Sr4Cr2W2O11 (I4/mmm) was studied in DFT (r2SCAN), where its net magnetization equals 0.0 μ_B/atom.
Within rev-vdW-DF2, LuOCl (P4/nmm) is found to have a net magnetization of 0.0 μ_B/atom.
SmS (Fm-3m) was studied in DFT (PBE) (remark: 4f moments left out), where its net magnetization equals 0.0 μ_B/atom.
Within DFT (r2SCAN), Lu3Ru9Ga2B4 (P6/mmm) is found to have a net magnetization of 0.2 μ_B/atom.
BaCaSbAs (P212121) was studied in DFT (r2SCAN), where its net magnetization equals 0.0 μ_B/atom.
Within hybrid DFT (HSE06), CsZn4As3 (P4/mmm) is found to have a net magnetization of 0.0 μ_B/atom.
CoO (P42/mnm) was studied in r²SCAN+U, where its net magnetization equals 0.0 μ_B/atom.
Within r²SCAN+U+rVV10, MgMnF4 (Pnc2) is found to have a net magnetization of 0.0 μ_B/atom.
Within DFT (r2SCAN), BaSiF6 (R-3) is found to have a net magnetization of 0.0 μ_B/atom.
Ni2SeS5 (P21) was studied in DFT (PBE), where its net magnetization equals 0.0 μ_B/atom.
Within r²SCAN+rVV10, CsBaSb (P-62m) is found to have a net magnetization of 0.0 μ_B/atom.
Within r²SCAN+rVV10, TeSe2 (P-3m1) is found to have a net magnetization of 0.0 μ_B/atom.
Within HSEsol, HgCd3Te4 (P-43m) is found to have a net magnetization of 0.0 μ_B/atom.
Within DFT (r2SCAN), Cs5Cd2F9 (I4/mmm) is found to have a net magnetization of 0.0 μ_B/atom.
As2Te12Cl4 (C2) was studied in r²SCAN+D4, where its net magnetization equals 0.0 μ_B/atom.
Within DFT (r2SCAN), LiSrCaAu (F-43m) is found to have a net magnetization of 0.0 μ_B/atom.